At the r2SCAN+SOC level, the ZnBa<sub>2</sub>(110) surface [I4/mmm] (11.5 Å film) shows a density of states within about 0.2 eV of the Fermi energy of 0.995 states/eV per atom.
At the DFT-r2SCAN level, the C11b CuZr<sub>2</sub>(110) surface (9.0 Å film) shows a density of states within about 0.2 eV of the Fermi energy of 1.246 states/eV per atom.
According to r2SCAN+SOC, the (10-11) surface of Mg3Zr2 [R-3m] (11.0 Å film) has a density of states within about 0.2 eV of the Fermi energy of 0.802 states/eV per atom.
At the HSE12 level, the (11-20) surface of RuRh2Pd [R-3m] (6.7 Å film) (remark: doubtful) shows a density of states within about 0.2 eV of the Fermi energy of 0.508 states/eV per atom.
At the DFT-r2SCAN level, the Al<sub>3</sub>Ni<sub>2</sub>Nb(110) surface [P4/mmm] (6.0 Å film) shows a density of states within about 0.2 eV of the Fermi energy of 0.619 states/eV per atom.
At the DFT-r2SCAN level, Ru<sub>2</sub>BaO<sub>6</sub> [P-31m] shows a density of states within about 0.2 eV of the Fermi energy of 0.590 states/eV per atom.
At the r2SCAN+D3(BJ)-ATM level, the InPd<sub>2</sub>BaGe(100) surface [P4/nmm] (9.0 Å film) (remark: doubtful) shows a density of states within about 0.2 eV of the Fermi energy of 0.705 states/eV per atom.
At the DFT-PBEsol level, AuTi<sub>2</sub> [I4/mmm] shows a density of states within about 0.2 eV of the Fermi energy of 0.497 states/eV per atom, an average band velocity magnitude at E<sub>F</sub> of 3.843 10⁵ m/s, a modulus of rigidity (Hill average) of 54.68 GPa, a Hill-averaged Young's modulus of 146.2 GPa, an elastic stiffness c11 of 225.0 GPa and an elastic stiffness c12 of 79.66 GPa.